Calculated properties

distorted, bare (100) slab of cubic TaN, surface Ta atom (bonded to 5 N, and to N of the adsorbate; 0.5 Å below the adsorbate-free surface's top heavy atom) beside reacted SiMe3(NHSiMe3) (split into C3H10NSi (on Ta) and C3H9Si (on Ta)), coverage 0.65 per nm² / r²SCAN ΔSCF on r²SCAN+rVV10 geometries (remark: its lab check passed, but had no case like this; the thin slab distorts; the surface is metastable, as it has a lower form; the slab is probably too thin, so it may be 0.4 eV off; its calibration, in a metal, may not carry over; other products may be lower) / Ta 4f7/2 BE (vs. E<sub>F</sub>, one-point calibration to experiment) 24.11 eV